First-principles data

Compound & Space group & Case & Theory & Remark & Result \\
\hline
MnFePtCo & P4mm & - & r²SCAN & - & near-Fermi-level density of states (DOS, window half-width ≈ 0.2 eV) 0.447 states/eV per atom; average Fermi velocity 4.044 10⁵ m/s; electron spin polarization in an energy window around E$_F$ -41.58 %; maximum spin magnetic moment on a single atom 3.846 μ_B \\
CoRu & - & (001) film, about 12 Å thick & PBEsol & - & near-Fermi-level density of states (DOS, window half-width ≈ 0.2 eV) 1.432 states/eV per atom; electron spin polarization in an energy window around E$_F$ -0.73 %; maximum spin magnetic moment on a single atom 1.274 μ_B \\
rutile VO2 & P42/mnm & (100) surface, 6.8 Å film & RPBE & - & near-Fermi-level density of states (DOS, window half-width ≈ 0.2 eV) 0.381 states/eV per atom; electron spin polarization in an energy window around E$_F$ 98.91 %; maximum spin magnetic moment on a single atom 1.462 μ_B \\
YTlGe & Cmcm & (010) surface, 20.7 Å film & PBEsol & doubtful & near-Fermi-level density of states (DOS, window half-width ≈ 0.2 eV) 0.499 states/eV per atom \\